Computed values

Formula & Case & Theory & Remark & Integrated IR absorption intensity per cell, polarised along the surface normal [km/mol] \\
\hline
α-cristobalite SiO2(101) with 4.9 single silanols per nm² & band of the Hf-O stretch of O bonded to Hf and Si (mixed with the Si-O stretch of O bonded to Hf and Si; one mode per cell) at the reacting site after the step Hf-O-H* + SiMe3(NMe2) → Hf-O-SiMe3* + HNMe2 (earlier: HfCl4 binds at O-H and loses Cl as HCl, then H2O replaces the grafted group's Cl with OH, releasing HCl (three times)), 1.6 nm² cell & r2SCAN+rVV10 & not checked against measurements; the product may have lower forms & 20 \\
Si(111), with one H on each top Si atom & band of the C-C stretch of CH3 bonded to C (mixed with the N-C stretch of CH2 bonded to C and N; the lower in wavenumber of 2 such; 3 modes per cell) at the reacting site after the step Si-H* + Hf(NEtMe)4 → Si-Hf(NEtMe)3* + HNEtMe, 1.2 nm² cell & rev-vdW-DF2 & not checked against measurements; the product may have lower forms & 4.3 \\